According to r²SCAN, Mg-doped Σ7 (321)[-111] symmetric tilt grain boundary in fcc Rh (solute on the Rh site 3.4 Å away from the interface plane, boundary area of 0.81 nm² per solute atom) (remark: this method missed its lab check) has a dopant or impurity segregation energy, bulk Rh substitutional site as zero (negative if trapped) of -0.16 eV.